We ran transition-state theory on ωB97M-V//r2SCAN+rVV10 on the reaction O-H* + Ru(tmm)(CO)3 → O-Ru(CO)3(tmm·H)* (Ru(tmm)(CO)3 = tricarbonyl(trimethylenemethane)ruthenium) at a full inhibitor layer of (3-aminopropyl)triethoxysilane (bound by APTES + H* → SiC7H18NO2* + C2H6O; 1.4 per nm²) on amorphous SiO2 with 4.1 OH per nm² (1.45 nm² cell, gas at 10 Pa) (remark: not checked against measurements; an unconfirmed saddle; one patch of a glass that a learned potential made; the product can fall back, so it assumes a further step that takes 1 s; the slab has a lower form; with estimated vibrations) and found that its log10 of the net rate per site in s⁻¹ at 150 °C, for this reaction in the absence of competing ones is -16.6, its log10 of the net rate per site in s⁻¹ at 250 °C, for this reaction in the absence of competing ones is -15.8 and its log10 of the net rate per site in s⁻¹ at 350 °C, for this reaction in the absence of competing ones is -15.5.
When the reaction N-H* + RuCpEt(CO)2 → N-RuEt(CO)2* + CpH (RuCpEt(CO)2 = dicarbonyl(cyclopentadienyl)(ethyl)ruthenium) at a full inhibitor layer of acetic acid (bound by AcOH + NH2* → C2H3O2* + NH3; 4.3 per nm²), less one molecule per cell, on amorphous Si3N4 with 4.3×10¹⁴ cm⁻² NH2 and 4.3×10¹⁴ cm⁻² NH (1.16 nm² slab cell, gas phase at 10 Pa) is calculated with transition-state theory on optB88-vdW//r2SCAN+rVV10 (remark: not checked against measurements; its edge-sharing tetrahedra may be unusually reactive; one patch of a glass that a learned potential made; the slab has a lower form; with estimated vibrations), the log10 of the net rate per site in s⁻¹ at 150 °C, for this reaction in the absence of competing ones is -17.4, the log10 of the net rate per site in s⁻¹ at 250 °C, for this reaction in the absence of competing ones is -14.4 and the log10 of the net rate per site in s⁻¹ at 350 °C, for this reaction in the absence of competing ones is -12.4.
We ran transition-state theory on HSE06-D3(BJ)//r2SCAN+rVV10 on the reaction O-H* + Ru(EtCp)2 → O-Ru(EtCp)* + EtCpH (Ru(EtCp)2 = bis(ethylcyclopentadienyl)ruthenium) at a full inhibitor layer of acetylacetone (enol) (bound by Hacac + OH* → C5H7O2* + H2O; 3.6 per nm²), less one molecule per cell, on amorphous Al2O3 surface bearing 7.2 OH groups per nm² (1.11 nm² slab cell, gas phase at 10 Pa) (remark: not checked against measurements; an unconfirmed saddle; one patch of a glass that a learned potential made; the separated products may be too high; the slab has a lower form; with estimated vibrations) and found that its log10 of the net rate per site in s⁻¹ at 150 °C, for this reaction in the absence of competing ones is -31.6, its log10 of the net rate per site in s⁻¹ at 250 °C, for this reaction in the absence of competing ones is -26.0 and its log10 of the net rate per site in s⁻¹ at 350 °C, for this reaction in the absence of competing ones is -22.2.
We ran transition-state theory on rev-vdW-DF2//r2SCAN+rVV10 on the reaction [C2H2O2]H* + RuO4 → [C2H2O2]ORuO2(OH)* at a full inhibitor layer of acetic acid (bound by AcOH → C2H3O2* + ½ H2; 7.6 per nm²) on clean (0001) surface of ruthenium (1.57 nm² slab cell, gas phase at 10 Pa) (remark: not checked against measurements; each molecule is taken to wait as the bound ion; from a constrained structure, not a true saddle; the adsorbed precursor is ionized, so this holds only at about one per cell; the product can fall back, so it assumes a further step that takes 1 s; with estimated vibrations) and found that its log10 of the net rate per site in s⁻¹ at 150 °C, for this reaction in the absence of competing ones is -4.7, its log10 of the net rate per site in s⁻¹ at 250 °C, for this reaction in the absence of competing ones is -5.5 and its log10 of the net rate per site in s⁻¹ at 350 °C, for this reaction in the absence of competing ones is -6.7.
We ran transition-state theory on optB88-vdW//r2SCAN+rVV10 on the reaction Mo(NtBu)2(NMe2)2 → Mo(NtBu)2(NMe2)* + NMe2* (Mo(NtBu)2(NMe2)2 = bis(tert-butylimido)bis(dimethylamido)molybdenum) at a full inhibitor layer of trimethoxy(propyl)silane (bound by Si(nPr)(OMe)3 → SiC5H13O2* + CH2O* + ½ H2; 2.0 per nm²) on clean (110) surface of tungsten (1.48 nm² slab cell, gas phase at 10 Pa) (remark: not checked against measurements; a product has no bond to the surface, and might desorb; the inhibitors move aside, over an unknown barrier; with estimated vibrations) and found that its log10 of the net rate per site in s⁻¹ at 150 °C, for this reaction in the absence of competing ones is -33.8, its log10 of the net rate per site in s⁻¹ at 250 °C, for this reaction in the absence of competing ones is -28.6 and its log10 of the net rate per site in s⁻¹ at 350 °C, for this reaction in the absence of competing ones is -25.1.